Calculated properties

According to r2SCAN, substitutional Os on the N site (Os_N) in Nb₂N (P3̄1m) (most stable of the symmetry-inequivalent sites) (remark: not checked against measurements) has a solution energy (against bulk Os and N2) of 7.53 eV.

At the RPBE level, interstitial C next to a vacancy of Hf in Al3Hf (I4/mmm) (D022 structure) (remark: not checked against measurements; probably only metastable against splitting into two defects) shows a formation energy relative to that of C's most stable site (extreme Al-rich limit, where a native defect costs no energy) of 0.65 eV, a formation energy relative to that of C's most stable site (extreme Hf-rich limit, where a native defect costs no energy) of 2.81 eV and a formation energy relative to that of C's most stable site (chemical potentials midway between their two extremes) of 1.73 eV.

At the DD-PBE0 on HSE06 geometries level, the N–B complex (N_O–B_Mg) in rock-salt MgO (charge -1, spin 1/2, about Cs symmetry, nucleus: O with 6 Mg at 2.02 to 2.12 Å, 4.02 Å from the atom with the most spin) (remark: this charge is never the stable one) shows an isotropic ¹⁷O hyperfine coupling a of -6.47 MHz, an axial ¹⁷O hyperfine coupling b (A∥ = a + 2b) of -0.55 MHz, a quadrupole coupling eQVzz/h of ¹⁷O of 0.38 MHz and a net spin on the atom (in its Voronoi cell) of 0.004 electrons.

At the r2SCAN+rVV10 level, w-ZnO:Be with Be at 8.33% of cation sites ((0001) film, ε_xx = ε_yy = +2%, single SQS cell (Zn₄₄Be₄O₄₈), lowest unconstrained switching pathway found, 48 f.u. switched) (remark: not checked against measurements) shows a switching barrier of 54.2 meV per formula unit.

According to r2SCAN, an O atom (bonded to 2 Ga and 1 Zn; 1.63 Å from the defect) at an O vacancy with one H 3.4 Å away (charge +1; as H on metal; the missing O was bonded to 2 Ga and 1 Zn; the metals nearest to the vacant site are Ga at 1.7 Å, Ga at 2.0 Å, Zn at 2.1 Å, Ga at 3.3 Å and Zn at 3.4 Å) in Ga-Zn-O in the amorphous phase (Ga:Zn at. ratio 2:1) (remark: such values missed their lab check; a learned potential made the glass) has a quadrupole coupling C_Q of ¹⁷O of 5.73 MHz and a field-gradient asymmetry η of 0.24.

At the HSE06 on r2SCAN geometries level, an O atom (bonded to 2 In and 1 Zn; 3.93 Å from the defect) at an O vacancy holding two H (charge 0; as two H on metals; the missing O was bonded to 4 Zn; nearest metals Zn at 1.9 Å, Zn at 1.9 Å, Zn at 1.9 Å, Zn at 2.2 Å and Ga at 3.5 Å) in amorphous InGaZnO_x (In/Ga/Zn molar ratio 5/1/6) (remark: such values missed their lab check; a learned potential made the glass) shows a quadrupole coupling C_Q of ¹⁷O of 4.24 MHz.

According to harmonic transition-state theory on RPBE//rev-vdW-DF2, the reaction MoH2Cp2* → MoH2(cyclo[CCHCHCHCH])(Cp)* + H* on Si-terminated tetragonal MoSi2(112) precovered with 7.3 H per nm² (A = 1.65 nm²) (remark: may be too fast, as any rise to the separated fragments isn't counted) has a log10 of the reaction probability per collision from the gas (300 °C, if the layer doesn't block it) of -18.0.

At the HSE06 ΔSCF on r2SCAN+rVV10 geometries level, an O atom (bonded to C) of intact adsorbed CO2 on bare Si₀.₅Ge₀.₅(100) in the p(2×2) buckled-dimer reconstruction (θ = 0.82 nm⁻²) (remark: one random arrangement of the alloy; less sure, as electrons probably drifted into a level that the hole pulls down) shows a core-level O 1s binding energy (from the vacuum level of the adsorbate-free surface, calibrated to one measured line) of 535.97 eV.

At the PBEsol level, the band of the C-C stretch of CH bonded to two C and Hf (the lower in wavenumber of 2 such; one mode per cell) at the reacting site before the step O-Hf(C5H5)(OH)2* + H2O → O-Hf(OH)3* + CpH (earlier: HfCp(NMe2)3 binds at O-H and loses NMe2 as HNMe2, then H2O replaces the grafted group's NMe2 with OH, releasing HNMe2 (twice)) on Q³ α-cristobalite SiO₂(101) surface (4.9 SiOH nm⁻²) (simulation cell of 1.6 nm²) (remark: such values missed their lab check in r2SCAN+rVV10) shows a harmonic wavenumber of 1133 cm-1.

According to DD-PBE0 on HSE06 geometries, substitutional Cr on the Ga site (Cr_Ga) in zinc-blende GaP (F4̄3m) (charge -2, spin 5/2, about Td symmetry, nucleus: Ga with 4 P at 2.36 to 2.37 Å, 5.44 Å from the atom with the most spin, mean of 6 alike) has a net spin on the atom (in its Voronoi cell) of 0.001 electrons.

According to r2SCAN+rVV10, a free-standing (001) film of 6 cation layers cut from monoclinic (P21/c) ZrO2 (2×1 cell, bare, doped with 1 Y for Zr and 1 interstitial H per 54 Å² cell, dopants in the second cation layer) (remark: not checked against measurements) has a mean effective coordination number of Y of 6.3, a mean bond length of Y of 2.309 Å, a mean Bader charge of Y of 2.24 e, a shortest distance from Y to H of 3.02 Å and a mean change in the bond vectors far from the dopants of 0.02 Å.

According to r2SCAN + transition-state theory, interstitial H in amorphous In-Sn-Zn oxide (In:Sn:Zn = 4:1:1) (150-atom sample no. 6) (remark: a learned potential made the glass; not checked against measurements) has a ratio of the proton's diffusivity to the deuteron's (at 100 °C) of 2.4, a ratio of the proton's diffusivity to the deuteron's (at 200 °C) of 2.0, a ratio of the proton's diffusivity to the deuteron's (at 300 °C) of 1.7 and a ratio of the proton's diffusivity to the deuteron's (at 400 °C) of 1.6.

According to HSE06 on r2SCAN geometries, substitutional Mn on the Ga site at the Ga core of a Lomer dislocation in GaAs (F4̄3m) (Burgers vector 1/2⟨110⟩, line along ⟨110⟩, glide plane (001), core structure: 5/7 ring, one defect per 16.0 Å of line) (remark: the same calculation in r2SCAN missed its lab check in Si; may be much too strong, as the cell's other dislocations add to the shear; includes the potential of a charged line, which depends on the cell; the crystal between the cell's cores is strongly sheared) has a binding energy to the dislocation (positive if they attract, charge -1) of 0.32 eV.

At the HSE06-D3(BJ)//r2SCAN+rVV10 level, the reaction Sc* + 3 F* + CH3OH(g) → Sc vacancy + ScF2(OCH3)(g) + HF(g) at a top Sc atom (originally bonded to 6 F) on ScF3(100) at its sixfold site (1.62 nm² cell) (remark: r2SCAN+rVV10 missed its lab check on which materials etch; includes a rearrangement of the surface; the vacancy's form may be peculiar to r2SCAN+rVV10) shows an overall reaction energy per atom removed of 5.53 eV.

According to r2SCAN ΔSCF on r2SCAN+rVV10 geometries, a surface O atom (bonded to H and Si, and to Si of the adsorbate; donating an H bond to O; 0.1 Å below the adsorbate-free surface's top heavy atom) beside intact adsorbed SiH2 on Si(100)-(2×1):H,OH with one of each on every dimer and all OH along the same edge of the row (θ = 0.85 nm⁻²) (remark: its lab check passed, but had no case like this; the surface is metastable, as it has a lower form; at best metastable, as a reacted form is lower) has a core-level O 1s binding energy (from the vacuum level of the adsorbate-free surface, calibrated to one measured line) of 537.83 eV.

According to RPBE//rev-vdW-DF2, the surface reaction CH₃NCH₂CH(CH₃)O* → CH₃CHCH₂NCH₃* + O* over θ-CuAl₂(101) (Al/Cu termination) has an activation barrier from the adsorbed reactant of 1.14 eV.

At the rev-vdW-DF2 level, the reaction Al(CH3)3* → Al(CH3)2* + CH3* on Co(0001) (remark: this method missed its lab check; it probably has a faster way to split; an earlier saddle may be higher; a reactant or product has no intact minimum; further bonds break past the saddle) shows an energy of the transition state relative to the gas-phase reactant of -1.34 eV.

At the r2SCAN on HSE06 geometries level, substitutional Ca on the Sn site (Ca_Sn) in cassiterite (SnO₂) (charge -1, spin 1/2, about Cs symmetry, nucleus: Sn with 6 O at 2.05 to 2.07 Å, 4.72 Å from the atom with the most spin, mean of 2 alike) shows a net spin on the atom (in its Voronoi cell) of 0.000 electrons.

According to r2SCAN, the O–Al complex (Oᵢ–Al_Ge) in alpha-Ge (at the measured lattice, charge -1, Cs symmetry, atom: the defect's O, with 1 Al and 1 Ge as neighbours) has a bond angle Al-O-Ge of 135 degrees.

According to RPBE//rev-vdW-DF2, the reaction MoH2Cp2* + H* → MoH2(Cp)* + CpH* on Mo(110) (remark: an adsorbate's ring lies on the surface, and has nearly left its metal; the saddle is only one stage's, and another may be higher; the barrier may be far too high, as the path may not begin at the reactant's lowest pose; DFT didn't follow the whole path) has an activation barrier from the separately adsorbed reactants of 0.86 eV.

According to HSE06, O interstitial near the amorphous Al₂O₃/amorphous In₃GaZn₂O₈ interface (1.4 Å into amorphous Al₂O₃ from interface 2, bonded to 1 Al + 2 O at charge +2 and to 3 Al + 1 In at charge -2) (remark: one site in one model; a metastable level; this method missed its lab check; includes rebonding) has a mass-weighted displacement ΔQ between the charge states (0/-1) of 9.6 amu^½ Å.

According to DD-PBE0 on HSE06 geometries, the H–W complex (Hᵢ–W_Hf) in ordered Hf₀.₅Zr₀.₅O₂ (Pc) (polar orthorhombic phase, Hf and Zr in alternate (001) planes, charge -2, spin 1/2, about C1 symmetry, nucleus: Zr with 7 O at 2.05 to 2.22 Å, 3.44 Å from the atom with the most spin) (remark: hardly checked against measurements for such a metal; the isotropic part lacks core polarization) has an axial ⁹¹Zr hyperfine coupling b (A∥ = a + 2b) of -0.56 MHz.

At the rev-vdW-DF2 level, dissociation of adsorbed HCl into adsorbed Cl and H on Si-terminated Mo₃Si(110) precovered with 8.9 Cl per nm² (A = 1.35 nm²) (remark: this method missed its lab check on clean surfaces' barriers; the layer rearranges into a higher form than its reference, and a lower one may exist) shows an activation barrier from the adsorbed reactant of 1.22 eV, a reverse activation barrier from the separately adsorbed products of 1.13 eV and an energy of the transition state relative to the gas-phase reactant of 1.02 eV.

At the r2SCAN on HSE06 geometries level, the vacancy–Sc complex (V_N–Sc_Al) in w-AlN (charge -2, spin 1/2, about C1 symmetry, nucleus: Al with 4 N at 1.85 to 1.90 Å, 5.28 Å from the atom with the most spin) shows a quadrupole coupling eQVzz/h of ²⁷Al of -3.47 MHz and a net spin on the atom (in its Voronoi cell) of 0.009 electrons.

According to HSE06 ΔSCF, an O atom (bonded to 1 Si at 1.68 Å and 2 Hf at 2.15 to 2.40 Å; bonded to the added Si; 1.3 Å into the amorphous HfO2 from the interface) at an In dangling bond (backed by two As and one O) with Si in place of the In (charge +1; spin moment 1 μB; 0.1 Å into the InAs from the interface) in a stack of HfO2 on In-terminated InAs(001) (remark: atoms' shifts narrowly missed their lab check; one small model of the interface; the mean of any spin-split line) has a core-level O 1s binding-energy shift (relative to the same atom without the defect) of 1.39 eV.

According to r2SCAN with HSE06 band edges, substitutional Re on the Al site (Re_Al) in rhombohedral perovskite LaAlO₃ has a zero phonon line (electron capture at charge +2) of 2.97 eV, a relaxation energy (electron capture at charge +2) of 0.87 eV, a mean phonon energy (electron capture at charge +2) of 86 meV, a lower bound on the Huang Rhys factor (electron capture at charge +2) of 10.1, a classical barrier to nonradiative capture (electron capture at charge +2) of 1.28 eV and an emission width at 300 K (electron capture at charge +2) of 0.67 eV.

At the HSE06 on r2SCAN geometries level, a Zn atom (bonded to 4 O; 3.62 Å from the defect) at two interstitial H from a split H2 (charge 0; as one H on metal and a hydroxyl; the metals nearest to either H are Zn at 1.6 Å, In at 2.7 Å, In at 2.8 Å, Zn at 2.8 Å and In at 3.1 Å) in amorphous InGaZnO_x (In/Ga/Zn molar ratio 2/1/2) (remark: such values missed their lab check; a learned potential made the glass) shows a quadrupole coupling C_Q of ⁶⁷Zn of -21.1 MHz.

According to r2SCAN, substitutional Re on the Zn site (Re_Zn) in inverse spinel Zn₂SnO₄ (P4₁22) (lattice site of multiplicity 4 and Wyckoff letter a, bonded to 6 O, bond lengths averaging 2.13 Å) has a Bader charge of the Re atom (defect charge +4) of 2.80 e, a Bader charge of the Re atom (defect charge +3) of 2.54 e and a Bader charge of the Re atom (defect charge +2) of 2.23 e.

According to HSE06, a Ga-site vacancy with 3 H atoms added, near the interface of Al₂O₃ on (0001) GaN (d = 0.8 Å into GaN, interface 1: Ga-polar GaN(0001)/Al₂O₃) (remark: one site in one model; the defect moves or rebonds away from this site; includes a wider rearrangement of the stack; an unsure charge correction; its depth differs with its charge; not checked against measurements) has a binding energy (positive if bound) relative to 3 separate atoms of interstitial H 5.1 Å into the GaN (Fermi level at the VBM of GaN) of 2.83 eV.

At the r2SCAN + T-matrix and Boltzmann transport level, substitutional Ta on the In site (Ta_In) in hexagonal InN (1×10²⁰ cm⁻³ of defects in the +2 charge state, neglecting phonon-carrier scattering) (remark: this method missed its lab check on dopants that give free carriers; the defect's scattering is probably a little low) shows a mean phonon-defect scattering rate (0.5 THz) of 0.014 ns⁻¹, a mean phonon-defect scattering rate (1 THz) of 0.24 ns⁻¹, a mean phonon-defect scattering rate (1.5 THz) of 1.4 ns⁻¹, a mean phonon-defect scattering rate (2 THz) of 4.7 ns⁻¹, a mean phonon-defect scattering rate (3 THz) of 21 ns⁻¹ and a mean phonon-defect scattering rate (4 THz) of 25 ns⁻¹.

At the r2SCAN molecular dynamics level, the recoil ejection of HfF from the surface of rearranged form of amorphous HfO2 with F, then modified (O replaced by 2 F: 3.3 per nm²) (HfF given 15.9 eV along the outward surface normal as one unit, bound by 6 Hf-F bonds, Hf 1.82 Å beneath the top atom, 1.19 nm² cell, T = 0 K, one MD run, leaving fragment counted as the kicked atoms and any ligands that stayed on them, without those that detached) (remark: may be off, as the trajectory didn't conserve energy well; a learned potential made the glass) shows a magnetic moment within the departing fragment's atomic spheres (at 14.51 fs) of 0.00 μB, a magnetic moment within the departing fragment's atomic spheres (at 26.91 fs) of 0.00 μB, a magnetic moment within the departing fragment's atomic spheres (at 43.34 fs) of 0.00 μB, a magnetic moment within the departing fragment's atomic spheres (at 65.4 fs) of 0.00 μB, a magnetic moment within the departing fragment's atomic spheres (at 89.78 fs) of 0.00 μB and a magnetic moment within the departing fragment's atomic spheres (at 115.8 fs) of 0.00 μB.

At the ωB97M-V/C-PCM//B3LYP-D4 level, the aqueous-phase reaction of OH⁻ with Si(OH)₃-Si(SiH₃)₃ (Si cluster model) that breaks the Si-Si bond (3 additional explicit water molecules, 1 M etchant, associative mechanism) (remark: this method missed its lab check) shows a Gibbs energy of the reactant complex relative to the separated reactants (25 °C) of -18.0 kJ/mol, a Gibbs energy of the first transition state relative to the separated reactants (Si-O forms and H transfer, 25 °C) of 32.2 kJ/mol, a Gibbs energy of the first intermediate relative to the separated reactants (adduct, 25 °C) of 6.7 kJ/mol, a Gibbs energy of the second intermediate relative to the separated reactants (with the bond broken and a new group on the center, 25 °C) of -65.6 kJ/mol, a Gibbs energy of the third transition state relative to the separated reactants (H transfer, 25 °C) of -37.7 kJ/mol and a Gibbs energy of the product complex relative to the separated reactants (25 °C) of -99.0 kJ/mol.